Computed values

With vdW-DF3-opt1, we obtain for Zr₂N₂O (space group I4/mmm) (remark: doubtful) a me* of 0.34 m0. With HSE03, we obtain for InAlPAs (space group R3m) a theoretical VBM–CBM gap of 1.87 eV. Calculations on AgBa₂ReO₆ (space group Fm3̄m) with MACE-MPA-0+D3(BJ) (machine-learned potential) (remark: without LO-TO splitting) yield a highest phonon wavenumber at q = 0 (without LO–TO splitting) of 761 cm^-1. Calculations on WNi3Pt (space group Cm) with r²SCAN yield a mean atomic volume of 12.4 A^3/atom. Calculations on SrCaO₂ (space group I4₁/amd) (+1.5% [110] uniaxial strain) with HSE06 yield a theoretical minimum direct band gap of 4.977 eV. With HSE06, we obtain for GdCuO₂ (space group P6₃/mmc) (external pressure of 4.5 GPa) a net magnetic moment μ of 1.75 μB/atom. With HSE06, we obtain for Ag₂GaBSSe₃ (space group P1) ((001)-plane biaxial strain: +1%) a theoretical VBM–CBM gap of 2.17 eV. With TM, we obtain for Hf₂GeN (space group P6₃/mmc) a mean atomic volume of 14.9 A^3/atom. With r²SCAN, we obtain for Li₈PoTe₃ (space group Pm3̄m) a harmonic mean of the directional hole effective masses of 0.470 m0, a maximum phonon frequency at Γ (simulation cell) of 396.7 cm^-1 and a mixing enthalpy with respect to Fm3̄m Li₂Po and Fm3̄m Li₂Te of 1.633 meV per atom. With GGA-PBEsol, we obtain for Zr4NiGa (space group I422) an enthalpy of formation of -0.40 eV atom⁻¹. With HISS, we obtain for Ba₂GeO₄ (space group I4/mmm) (ε = +2% along [001], all other strain components zero) (remark: without LO-TO splitting) a highest phonon wavenumber at q = 0 (without LO–TO splitting) of 554 cm^-1. With PET-OMat-S (machine-learned potential), we obtain for Li2Be2PAs (space group P-6m2) an enthalpy of formation of -0.49 eV atom⁻¹. With HSE03+SOC, we obtain for Ta₂NbSb (space group P4₂/mmc) a theoretical VBM–CBM gap of 0.00 eV. With rVV10, we obtain for HfZrTiSe6 (space group Cm) a mean atomic volume of 24.8 A^3/atom. Calculations on LaLi₂InO₄ (space group P3̄m1) with r²SCAN yield a me* of 0.40 m0. Calculations on MgCd₅HfO₈ (space group Immm) with MACE-MPA-0 (machine-learned potential) yield a S-wave velocity of the polycrystalline material of 2.412 km/s and an elastic Debye temperature θD of 335.2 K.